Simulation summary

DFT (r2SCAN) predicts that SnP4 (tin phosphide) in P21/c has a reflectance at 450 nm of 44 %, a reflectance at 550 nm of 45 %, a reflectance at 633 nm of 46 % and a reflectance at 650 nm of 46 %.